Calculated properties

According to DFT-r2SCAN, cesium nitridotrioxoosmate(VIII) (CsOsO<sub>3</sub>N) (Pnma) has a shear modulus of 5 GPa and a Young's modulus of 13 GPa.
At the DFT-r2SCAN level, Mg<sub>2</sub>SeS (P-4m2) shows a shear modulus of 19 GPa and a Young's modulus of 52 GPa.
At the r2SCAN+rVV10 level, LiSc<sub>4</sub>O<sub>5</sub> (I4/m) shows a shear modulus of 118 GPa and a Young's modulus of 290 GPa.
At the DFT-r2SCAN level, Ti6PdGe (Pm-3) shows a shear modulus of 62 GPa and a Young's modulus of 162 GPa.
At the r2SCAN+rVV10 level, Ti3NiZn2 (P4/mmm) shows a shear modulus of 55 GPa and a Young's modulus of 146 GPa.
At the r2SCAN+rVV10 level, PbBi<sub>2</sub>TeSe<sub>3</sub> (P2<sub>1</sub>/m) shows a shear modulus of 17 GPa and a Young's modulus of 45 GPa.
According to r2SCAN+rVV10, TlNbOI<sub>4</sub> (C2) has a shear modulus of 13 GPa and a Young's modulus of 31 GPa.
According to r2SCAN+rVV10, Sb<sub>8</sub>Se<sub>3</sub>S<sub>9</sub> (P-1) has a shear modulus of 16 GPa and a Young's modulus of 41 GPa.